First-principles data

1. Si, Co interstitial defect neighboring substitutional In, charge 0, spin 1, about C3v symmetry, nucleus: Si with 4 Si at 2.35 to 2.36 Å, 4.52 Å from the atom with the most spin, mean of 3 alike: DD-PBE0 on HSE06 geometries (remark: the isotropic part lacks core polarization) ²⁹Si Fermi contact term -4.09 MHz, anisotropic HF interaction constant b for ²⁹Si (defined by A∥ = a + 2b) -0.60 MHz
2. 4H-SiC (P63mc, no. 186), Cd at the Si position, 4H polytype, charge 0, spin 1, on the hexagonal site of Si, about Cs symmetry, nucleus: Si with 4 C at 1.86 to 1.89 Å, 1.86 Å from the atom with the most spin: DD-PBE0 on HSE06 geometries (remark: the isotropic part lacks core polarization) ²⁹Si Fermi contact term 9.53 MHz, anisotropic HF interaction constant b for ²⁹Si (defined by A∥ = a + 2b) -0.57 MHz
3. beta-Si3N4 (P63/m), Mg on Si's site next to Si on N's site, charge -2, spin 1/2, on the N site with 3 Si at a mean 1.74 Å, about Cs symmetry, nucleus: Si with 3 N at 1.76 to 1.78 Å and 1 Si at 2.21 Å, 2.21 Å from the atom with the most spin, mean of 2 alike: DD-PBE0 on HSE06 geometries (remark: the isotropic part lacks core polarization) ²⁹Si Fermi contact term 22.2 MHz, anisotropic HF interaction constant b for ²⁹Si (defined by A∥ = a + 2b) -2.55 MHz
4. Si2N2O (Cmc21), Mn on Si's site, charge 0, spin 3/2, about C1 symmetry, nucleus: Si with 1 O at 1.62 Å and 3 N at 1.71 to 1.73 Å, 3.03 Å from the atom with the most spin: HSE06 (remark: the isotropic part lacks core polarization) ²⁹Si Fermi contact term -5.68 MHz, anisotropic HF interaction constant b for ²⁹Si (defined by A∥ = a + 2b) -0.89 MHz
5. alpha-quartz SiO2, Na interstitial defect neighboring S at the O position, charge 0, spin 1/2, about C1 symmetry, nucleus: Si with 3 O at 1.69 to 1.73 Å and 1 S at 2.24 Å, with the most spin: DD-PBE0 on HSE06 geometries (remark: the isotropic part lacks core polarization) ²⁹Si Fermi contact term -1356 MHz, anisotropic HF interaction constant b for ²⁹Si (defined by A∥ = a + 2b) -46.2 MHz
6. zinc-blende SiGe (F-43m, no. 216), Ag at the Si position, an ordered alloy, charge +1, spin 1, about Cs symmetry, nucleus: Si with 4 Ge at 2.40 Å, 5.97 Å from the atom with the most spin, mean of 4 alike: HSE06 (remark: the isotropic part lacks core polarization) ²⁹Si Fermi contact term -3.56 MHz, anisotropic HF interaction constant b for ²⁹Si (defined by A∥ = a + 2b) -1.23 MHz
7. hexagonal GeO2, Si at the Ge position neighboring Hf at the Ge position, charge +1, spin 1/2, about C1 symmetry, nucleus: Si with 4 O at 1.59 to 1.69 Å, part of the defect, 1.69 Å from the atom with the most spin: HSE06 (remark: HSE06, which gave the structure, may spread the hole too far; the isotropic part lacks core polarization) ²⁹Si Fermi contact term 29.9 MHz, anisotropic HF interaction constant b for ²⁹Si (defined by A∥ = a + 2b) 0.85 MHz
8. m-HfO2, Zr at the Hf position neighboring Si at the Hf position, charge +1, spin 1/2, about C1 symmetry, nucleus: Si with 5 O at 1.70 to 1.89 Å, part of the defect, 2.76 Å from the atom with the most spin: DD-PBE0 on HSE06 geometries (remark: the isotropic part lacks core polarization) ²⁹Si Fermi contact term 15.7 MHz, anisotropic HF interaction constant b for ²⁹Si (defined by A∥ = a + 2b) -0.51 MHz
9. zircon (ZrSiO4), Y at the Zr position neighboring F at the O position, charge +1, spin 1/2, about C1 symmetry, nucleus: Si with 4 O at 1.60 to 1.67 Å, 1.67 Å from the atom with the most spin: HSE06 (remark: the isotropic part lacks core polarization) ²⁹Si Fermi contact term 22.0 MHz, anisotropic HF interaction constant b for ²⁹Si (defined by A∥ = a + 2b) -0.73 MHz